Simulation summary

(10-11)-oriented Mg3Rh4Sb surface (R-3m, #166), terminated by a half layer of Mg, with Rh, Mg, Rh and Sb beneath by DFT (r2SCAN) → tensile surface stress averaged over directions 1.3 N/m